First-principles data

formula, symmetry, method, result
cubic rubidium antimonide, -, r2SCAN+rVV10, net magnetization 0.00 μB per atom
Y2Rh3Ge (11-23) surface, "R-3m, #166", r2SCAN+rVV10, surface formation energy 1.87 J m⁻²